Formula	Space group	Functional	Result
Pb2CuO2IBr	Cm	r2SCAN+rVV10	magnitude of the Cu spin magnetic moment with spin-orbit coupling 0.53 μ_B
CaMnIrSi2	I-4m2	r²SCAN	magnitude of the Mn spin magnetic moment with spin-orbit coupling 2.94 μ_B; net spin magnetisation including spin-orbit coupling 2.70 μB per formula unit
TaCo<sub>2</sub>Au	P4/mmm, no. 123	r²SCAN	magnitude of the Co spin magnetic moment with spin-orbit coupling 1.38 μ_B
TlNiFe2Cl8	Cm	r2SCAN+U+rVV10	magnitude of the Ni spin magnetic moment with spin-orbit coupling 1.64 μ_B; net spin magnetisation including spin-orbit coupling 7.00 μB per formula unit
Tl3NpF7	Cm	r2SCAN+U	magnitude of the Np spin magnetic moment with spin-orbit coupling 2.46 μ_B; net spin magnetisation including spin-orbit coupling 2.87 μB per formula unit
CrNiPt3	Cmcm	r²SCAN	magnitude of the Cr spin magnetic moment with spin-orbit coupling 2.82 μ_B; magnitude of the Ni spin magnetic moment with spin-orbit coupling 0.85 μ_B
CuFeTeO<sub>6</sub>	P4<sub>2</sub>nm, no. 102	r2SCAN+U	magnitude of the Cu spin magnetic moment with spin-orbit coupling 1.00 μ_B; magnitude of the Fe spin magnetic moment with spin-orbit coupling 3.94 μ_B; net spin magnetisation including spin-orbit coupling 3.00 μB per formula unit
MnCu<sub>6</sub>Au<sub>5</sub>	Immm, no. 71	r²SCAN	magnitude of the Mn spin magnetic moment with spin-orbit coupling 4.12 μ_B; net spin magnetisation including spin-orbit coupling 4.46 μB per formula unit
U2Pt2In	P4/mbm	r²SCAN	magnitude of the U spin magnetic moment with spin-orbit coupling 1.97 μ_B
Am2ZrTiO6	I4/m	r2SCAN+U	magnitude of the Am spin magnetic moment with spin-orbit coupling 5.95 μ_B; magnitude of the Ti spin magnetic moment with spin-orbit coupling 0.33 μ_B; net spin magnetisation including spin-orbit coupling 13.71 μB per formula unit
SrEuAg2Te2F2	P4mm	r²SCAN	magnitude of the Eu spin magnetic moment with spin-orbit coupling 6.75 μ_B; net spin magnetisation including spin-orbit coupling 6.98 μB per formula unit
Li<sub>3</sub>Ce<sub>3</sub>PaSe<sub>8</sub>	R-3m, no. 166	r2SCAN+rVV10	magnitude of the Ce spin magnetic moment with spin-orbit coupling 1.00 μ_B; magnitude of the Pa spin magnetic moment with spin-orbit coupling 0.83 μ_B; net spin magnetisation including spin-orbit coupling 3.90 μB per formula unit
NiSn3(PO4)4	Pm	r2SCAN+U	magnitude of the Ni spin magnetic moment with spin-orbit coupling 1.74 μ_B
HfMnGa<sub>2</sub>	P4/mmm, no. 123	r²SCAN	magnitude of the Mn spin magnetic moment with spin-orbit coupling 3.69 μ_B
BiCuF5	C2/c	r²SCAN	magnitude of the Cu spin magnetic moment with spin-orbit coupling 0.74 μ_B
Cs4NaNp3Se8	R-3m	r2SCAN+rVV10	magnitude of the Np spin magnetic moment with spin-orbit coupling 3.16 μ_B; net spin magnetisation including spin-orbit coupling 9.62 μB per formula unit
LiBaPuBr<sub>6</sub>	P-31c, no. 163	r2SCAN+U	magnitude of the Pu spin magnetic moment with spin-orbit coupling 4.65 μ_B; net spin magnetisation including spin-orbit coupling 4.86 μB per formula unit
InOsO<sub>4</sub>	P2<sub>1</sub>/c, no. 14	r²SCAN	magnitude of the Os spin magnetic moment with spin-orbit coupling 1.14 μ_B
CuTaVS<sub>4</sub>	Imma, no. 74	r²SCAN	magnitude of the V spin magnetic moment with spin-orbit coupling 1.93 μ_B
PtRhO<sub>4</sub>	I4<sub>1</sub>md, no. 109	r²SCAN	magnitude of the Rh spin magnetic moment with spin-orbit coupling 0.31 μ_B; net spin magnetisation including spin-orbit coupling 0.81 μB per formula unit
UTe2Br	C2/m, #12	r2SCAN+rVV10	magnitude of the U spin magnetic moment with spin-orbit coupling 1.86 μ_B; magnitude of the Te spin magnetic moment with spin-orbit coupling 0.12 μ_B
Cs<sub>2</sub>CmCl<sub>8</sub>	C2/m, no. 12	r2SCAN+rVV10	abs(m<sub>s</sub>) on Cm (SOC) 6.12 μ_B; net spin magnetisation including spin-orbit coupling 5.86 μB per formula unit
Tl<sub>2</sub>CuHgCl<sub>6</sub>	C2/m, no. 12	r2SCAN+U+rVV10	magnitude of the Cu spin magnetic moment with spin-orbit coupling 0.56 μ_B
Nb2Co2Au	P4/mbm	r²SCAN	magnitude of the Co spin magnetic moment with spin-orbit coupling 1.10 μ_B